gas-phase reaction Hf(MeCp)2Me(OMe) + H2O → Hf(MeCp)2Me(OH) + MeOH by transition-state theory on r2SCAN-D4//PBE0-D3(BJ) (remark: not checked against measurements; the barrier from the reactants' complex may be much higher) → common logarithm of the pseudo-unimolecular rate constant in s⁻¹ at 200 °C with the co-reactant at 100 Pa -0.8, common logarithm of the pseudo-unimolecular rate constant in s⁻¹ at 300 °C with the co-reactant at 100 Pa -0.4, common logarithm of the pseudo-unimolecular rate constant in s⁻¹ at 400 °C with the co-reactant at 100 Pa -0.1
gaseous HfBr⁺, singlet, cation of: hafnium monobromide by ωB97X-D3(BJ) → stockholder (Hirshfeld) charge on Hf 0.94 e, stockholder (Hirshfeld) charge on Br 0.06 e
hexagonal cobalt (No. 194), H–vacancy complex, ferromagnetic state, H–Co coordination number 5 by RPBE → q_Bader(H) -0.26 e, volume of the H atom's Bader basin 3.7 Å^3, H magnetic moment 0.02 μB, total magnetic moment difference M_defect − M_perfect -1.6 μB
F-capped α-cristobalite SiO2 (101) facet (4.9 F per nm²) further modified by swapping out single O atoms for 2 F each at a density of 1.8 swaps per nm², reaction O(surface) + F2(g) → 2 F(surface) + 1/2 O2(g), cell area 1.63 nm² by r2SCAN+rVV10 (remark: not checked against measurements) → avg. reaction energy, zero to current coverage -3.93 eV
surface decomposition of CH2CH* to C2H2* + H* on the Si termination of TiSi2(111) in the C54 phase by harmonic transition-state theory on r2SCAN+rVV10//rev-vdW-DF2 (remark: the same calculation in rev-vdW-DF2 missed its lab check on barriers) → decadic logarithm of the forward rate coefficient in s⁻¹ at 200 °C 6.4, decadic logarithm of the forward rate coefficient in s⁻¹ at 300 °C 7.5, decadic logarithm of the forward rate coefficient in s⁻¹ at 400 °C 8.3, log10 kb (s⁻¹ per site, unit coverages) at 300 °C 7.2
dissociative electron attachment to gas-phase HfCl(NH3) yielding Cl⁻ and Hf(NH3) by CCSD(T)//ωB97X-D3(BJ) (remark: not checked against measurements) → reaction threshold energy from thermochemistry at 0 K 2.07 eV
sapphire (aluminum oxide), Fe_{Al} defect, net spin moment: 4 μB for charge -1, 3 μB for charge -2 by DD-r2SCAN (remark: such values missed their lab check) → luminescence band width at 0 K for capture of a hole by the defect with charge -2 0.70 eV
solid Ru(C5Me5)(C11H11) (C11H11 has SMILES Cc1ccc(C)[c-]2cccc12), molecular crystal, space group P21/c, Z = 4 in the primitive cell by r2SCAN+rVV10//rev-vdW-DF2 (remark: the same calculation in rev-vdW-DF2 missed its lab check on differences between like compounds) → electronic sublimation energy (no vibrational corrections) 128.2 kJ/mol, approximate solid-to-gas enthalpy change at 298 K (static energy change − 2RT) 123.2 kJ/mol
O + Co system (two neutral atoms in free space), lowest state found, referenced to the free atoms by scalar-relativistic CCSD(T) (remark: not checked against measurements) → interaction potential at an internuclear distance of 0.4 Å 867.0 eV, interaction potential at an internuclear distance of 0.45 Å 602.3 eV, interaction potential at an internuclear distance of 0.5 Å 420.4 eV, interaction potential at an internuclear distance of 0.6 Å 213.5 eV, interaction potential at an internuclear distance of 0.7 Å 115.2 eV, interaction potential at an internuclear distance of 0.8 Å 65.22 eV
gas-phase reaction TeCl(SMe) → TeCl + SMe by a collision-limit estimate on CCSD(T)//PBE0-D3(BJ) (remark: not checked against measurements; spin-orbit coupling is treated only roughly) → common logarithm of an upper bound on the high-pressure-limit rate constant in s⁻¹ at 200 °C -6.3, common logarithm of an upper bound on the high-pressure-limit rate constant in s⁻¹ at 300 °C -2.2, common logarithm of an upper bound on the high-pressure-limit rate constant in s⁻¹ at 400 °C 0.7
hydrogenated amorphous silicon carbon nitride (SiCN:H) with 39 at.% H (model composition Si36N22C28H54), reaction Si-H + HBr → Si-Br + H2 of one molecule with one Si-H bond, for a single site chosen for its low-energy transition state, bond length 1.5 Å, the Si under attack bound to 1 H, 2 N and 1 C and the departing H to 1 Si by r2SCAN+rVV10 (remark: the glass is a bond-switching model) → ΔZPE of the pre-reaction complex (vs. free molecule + bare glass) 0.03 eV, zero-point vibrational energy (ZPVE) correction to the saddle-point energy relative to the free molecule and the gas-free glass 0.01 eV, zero-point energy correction to the energy of reaction (from the gas-phase molecule and the empty glass, with the by-product released as free gas) -0.10 eV
180° ferroelectric domain wall lying in the (10-10) plane of wurtzite Ga0.917In0.083N, inversion boundary IDB* with zigzag structure, one sample of random alloy disorder on 216 sites by HSE06 on r2SCAN+rVV10 geometries (remark: not checked against measurements) → domain wall formation energy per unit area 288 mJ/m², mean domain-wall motion barrier (rigid planar wall, one step) 568 mJ/m²